Relaxed structures from a DFT study of the aqueous cleavage of the Sn-O bond of SnF3-OSn(OH)3 (a cluster model of SnO2) by HF with H3O⁺; 3 further explicit waters, its parts already together

They can include metastable forms and fragments. Learned potentials proposed many of the starting structures.

The reactants' complex (4 F, 13 H, 8 O and 2 Sn atoms, charge +1, singlet), relaxed in B3LYP-D4 in a continuum of water:
27
pbc="F F F"
O -0.121 -2.264 1.237
Sn -1.335 -1.261 -0.274
O -0.049 -2.053 -1.591
O -2.205 0.156 -1.443
O -0.693 0.342 0.869
Sn 0.275 2.155 0.422
F -0.696 2.967 1.932
F 1.2 1.345 -1.162
F 1.205 3.851 0.069
F 2.13 -1.084 1.435
O 2.244 -1.016 -1.026
O -1.306 2.493 -0.959
O -2.853 -2.296 0.433
O 1.788 1.379 1.694
H 0.003 -3.223 1.126
H -0.289 -1.836 -2.509
H -2.284 -0.103 -2.377
H 1.407 -1.529 -1.315
H -2.014 3.089 -0.653
H 2.279 -1.101 0.009
H 0.795 -1.849 1.375
H -1.746 1.596 -1.236
H -0.647 0.135 1.821
H -3.682 -2.029 0
H 1.986 -0.062 -1.175
H 1.958 0.363 1.618
H 2.65 1.834 1.677

The products' complex (4 F, 13 H, 8 O and 2 Sn atoms, charge +1, singlet), relaxed in B3LYP-D4 in a continuum of water:
27
pbc="F F F"
O 1.058 1.241 2.915
Sn -0.031 1.227 0.993
O -0.024 3.216 1.002
O -1.353 1.116 -0.72
O 1.647 0.809 -0.065
Sn 0.288 -2.162 -2.427
F 0.971 -3.99 -2.092
F 1.435 -1.939 -4.024
F -1.271 -2.834 -3.444
F -0.371 -0.267 -2.645
O -0.864 -2.28 -0.643
O -0.301 -0.745 1.283
O 1.81 -1.441 -1.145
O -1.909 1.551 2.134
H 0.943 2.036 3.466
H 0.74 3.562 0.512
H -0.99 0.585 -1.491
H 1.743 -0.478 -0.729
H -1.639 1.978 -1.073
H 0.923 0.472 3.497
H -0.635 -1.635 0.141
H -0.836 -0.974 2.06
H 2.721 -1.576 -1.459
H 1.933 1.535 -0.644
H -1.827 -2.236 -0.778
H -1.958 2.383 2.64
H -2.205 0.844 2.735

An intermediate (4 F, 13 H, 8 O and 2 Sn atoms, charge +1, singlet), relaxed in B3LYP-D4 in a continuum of water:
27
pbc="F F F"
O -3.134 1.407 0.048
Sn -1.294 0.289 0.415
O -0.564 1.15 -1.246
O -2.289 -0.385 1.988
O 0.536 -0.661 0.813
Sn 2.553 -0.193 0.467
F 3.082 -1.088 2.148
F 2.641 -1.889 -0.589
F 2.17 1.549 1.405
F 4.406 0.334 0.031
O 0.253 -2.47 -1.894
O -0.463 1.998 1.52
O 1.944 0.749 -1.358
O -1.797 -1.363 -0.844
H 0.936 0.962 -1.388
H -0.748 2.104 -1.283
H 2.423 1.567 -1.577
H 1.098 -2.261 -1.439
H 0.38 -2.189 -2.814
H -3.381 1.579 -0.879
H -3.937 1.103 0.51
H -0.779 2.082 2.438
H 0.531 1.962 1.561
H -1.697 -0.864 2.592
H 0.419 -1.594 1.064
H -0.97 -1.814 -1.276
H -2.319 -2.063 -0.413

An intermediate (4 F, 13 H, 8 O and 2 Sn atoms, charge +1, singlet), relaxed in B3LYP-D4 in a continuum of water:
27
pbc="F F F"
O 1.058 -2.778 -0.969
Sn -0.419 -1.403 -0.134
O -1.67 -2.912 -0.385
O -0.846 -0.581 -2.088
O 1.006 -0.082 0.016
Sn 1.425 1.296 1.394
F 3.381 1.042 1.132
F 1.833 2.801 2.62
F -0.546 1.739 1.729
F 1.328 -0.046 2.917
O -0.361 2.025 -2.155
O 0.119 -2.125 1.867
O 1.38 2.727 -0.241
O -1.955 -0.107 0.704
H 0.764 -3.39 -1.668
H -2.578 -2.662 -0.145
H -1.727 -0.774 -2.454
H 1.226 3.658 -0.003
H -0.691 0.413 -2.156
H 1.894 -2.377 -1.27
H -1.189 2.522 -2.036
H 0.567 -1.419 2.413
H -0.599 -2.507 2.403
H 0.726 2.493 -0.966
H -0.029 2.297 -3.028
H -2.565 -0.53 1.336
H -1.533 0.68 1.169

The reactants' complex (4 F, 13 H, 8 O and 2 Sn atoms, charge +1, singlet), relaxed in B3LYP-D4 in a continuum of water:
27
pbc="F F F"
O -0.229 -0.139 1.53
Sn 0.814 -0.947 0.017
O -0.767 -2.321 -0.422
O 2.095 -1.745 -1.265
O -0.066 0.369 -1.377
Sn -0.768 2.323 -1.165
F -2.399 1.578 -0.344
F -1.496 4.146 -0.931
F -0.928 2.437 -3.11
F 0.331 1.762 2.98
O -3.009 -1.119 -0.315
O 2.255 0.586 0.474
O 0.944 2.708 -0.236
O 1.631 -2.29 1.543
H 0.12 1.008 2.37
H -1.705 -1.88 -0.391
H 1.771 -2.598 -1.598
H -0.204 -0.015 -2.261
H -3.598 -1.315 -1.061
H -1.19 -0.232 1.422
H -2.825 -0.157 -0.369
H 1.866 1.497 0.254
H 3.106 0.511 0.005
H 0.947 3.554 0.244
H -0.798 -3.126 0.125
H 2.55 -2.59 1.41
H 1.551 -2.005 2.472

The reactants' complex (4 F, 13 H, 8 O and 2 Sn atoms, charge +1, singlet), relaxed in B3LYP-D4 in a continuum of water:
27
pbc="F F F"
O -0.706 -2.944 0.601
Sn -0.721 -1.219 -0.368
O 0.984 -1.779 -1.491
O -0.899 0.422 -1.521
O 0.56 -0.258 0.996
Sn 0.895 1.721 1.556
F -0.995 1.692 2.245
F 1.675 1.122 3.268
F 1.232 3.616 1.983
F 2.775 -0.174 -1.234
O 0.087 2.397 -0.301
O 2.724 1.476 0.534
O -2.276 -0.32 0.892
O -2.154 -2.129 -1.753
H -1.481 -3.033 1.181
H 2.735 0.751 -0.254
H 1.794 -1.089 -1.378
H -0.337 1.642 -0.87
H 3.135 2.293 0.202
H -0.577 3.104 -0.213
H -3.083 -0.017 0.438
H -0.498 0.297 -2.397
H 1.194 -0.876 1.401
H -1.95 0.441 1.439
H 1.32 -2.676 -1.319
H -2.639 -2.912 -1.434
H -2.795 -1.547 -2.201
